First-principles data

optPBE-vdW run on Ni₃RhSi₂ (Pmc2₁, #26) finished: density of states within about 0.4 eV of the Fermi level = 0.321 states/eV per atom
r²SCAN run on Al₂CuIrRu₂ (P4/mmm, #123), gold atom occupying a ruthenium lattice site, 1 of 8 replaced finished: density of states within about 0.4 eV of the Fermi level = 0.780 states/eV per atom
r²SCAN run on GaIn₆N₂As₅ (R3m, #160), neutral arsenic vacancy defect (site 2 of 5), 42-atom simulation cell finished: density of states within about 0.4 eV of the Fermi level = 0.119 states/eV per atom
PBEsol run on YMn2Pd9 (P4/mmm) (remark: not the ground state) finished: density of states within about 0.4 eV of the Fermi level = 0.818 states/eV per atom, spin polarisation near the Fermi level = 5.18 %, largest spin moment on one atom = 3.899 μB
vdW-DF3-opt1 run on InAu₄Sc₅ (P4/mmm, #123), neutral antisite scandium on the gold sublattice (site 1 of 2), 40-atom simulation cell finished: density of states within about 0.4 eV of the Fermi level = 0.949 states/eV per atom
PBEsol run on cubic Laves phase Rh₂Ca, neutral calcium vacancy defect, 24-atom simulation cell (remark: doubtful: the average over energy may be far from the value at the Fermi level itself, and can even change the other way) finished: density of states within about 0.4 eV of the Fermi level = 1.252 states/eV per atom
PBEsol run on Al₂Cu₃CoTi₂ (Pm, #6), indium atom occupying an aluminum lattice site (5-fold site), x_In = 25% finished: density of states within about 0.4 eV of the Fermi level = 0.701 states/eV per atom
BEEF-vdW run on Pt₅LaSb (P1̄, #2), neutral antimony vacancy defect, 42-atom simulation cell finished: density of states within about 0.4 eV of the Fermi level = 0.609 states/eV per atom
r²SCAN run on cubic antiperovskite SnBa₃N, germanium atom occupying a tin lattice site, 1 of 8 replaced finished: density of states within about 0.4 eV of the Fermi level = 1.167 states/eV per atom
r²SCAN run on MgIrCuAl (F-43m), Ru substituting for Ir, 1 in 8 (remark: doubtful) finished: density of states within about 0.4 eV of the Fermi level = 0.354 states/eV per atom
HSE06 run on BiNbTi₆ (Amm2, #38), antimony atom occupying a bismuth lattice site, 1 of 4 replaced finished: density of states within about 0.4 eV of the Fermi level = 0.745 states/eV per atom
mBEEF run on GaAu₂MgBa (I4̄m2, #119), neutral gold vacancy defect, 25-atom simulation cell finished: density of states within about 0.4 eV of the Fermi level = 0.514 states/eV per atom
HSEsol run on VNb₇ (I4/mmm, #139) finished: density of states within about 0.4 eV of the Fermi level = 1.230 states/eV per atom
r²SCAN run on IrGe₂ (C2/m, #12), neutral germanium vacancy defect (4-fold site), 36-atom simulation cell finished: density of states within about 0.4 eV of the Fermi level = 0.379 states/eV per atom
MS-PBEl run on ordered Li₂RhAl₀.₂₅Ga₀.₇₅ (P4̄3m, #215), mercury atom occupying a gallium lattice site, 1 of 6 replaced finished: density of states within about 0.4 eV of the Fermi level = 0.321 states/eV per atom
PBEsol run on AlTi₃B₄ (Pmmm, #47), neutral titanium vacancy defect (12-fold site), 32-atom simulation cell finished: density of states within about 0.4 eV of the Fermi level = 0.388 states/eV per atom
HSE06 run on CaPd2Ga3 (P6/mmm) finished: density of states within about 0.4 eV of the Fermi level = 0.355 states/eV per atom
r2SCAN+rVV10 run on ε-iron, tantalum substitutional, 1 of 36 replaced finished: density of states within about 0.4 eV of the Fermi level = 0.980 states/eV per atom, spin polarisation near the Fermi level = -68.35 %, net spin moment of the cell = 94.79 μB, largest spin moment on one atom = 2.906 μB
r²SCAN run on Cr3Co (Pm-3n) finished: density of states within about 0.4 eV of the Fermi level = 0.921 states/eV per atom, spin polarisation near the Fermi level = 4.73 %, largest spin moment on one atom = 1.420 μB
PBEsol run on Zr₅Sb₃As (P6₃/mcm, #193), indium atom occupying an antimony lattice site, 1 of 12 replaced finished: density of states within about 0.4 eV of the Fermi level = 0.522 states/eV per atom
r2SCAN+D3(BJ) run on ordered PtSSe₀.₇₅Te₀.₂₅ (Pm, #6), neutral platinum vacancy defect (site 3 of 4), 24-atom simulation cell finished: density of states within about 0.4 eV of the Fermi level = 0.211 states/eV per atom
PBEsol run on RhNb₃ (Pm3̄n, #223), tungsten atom occupying a niobium lattice site, 1 of 24 replaced finished: density of states within about 0.4 eV of the Fermi level = 0.931 states/eV per atom
r²SCAN run on Hf6GaSb2 (P-62m), Pb substituting for Sb, 1 in 6 finished: density of states within about 0.4 eV of the Fermi level = 0.369 states/eV per atom
OFR2 run on Fe6GeSi (P4/mmm), Ru substituting for Fe (next to 8 Fe and 4 Ge), 1 in 24 finished: density of states within about 0.4 eV of the Fermi level = 0.706 states/eV per atom, spin polarisation near the Fermi level = -44.37 %, net spin moment of the cell = 50.14 μB, largest spin moment on one atom = 2.237 μB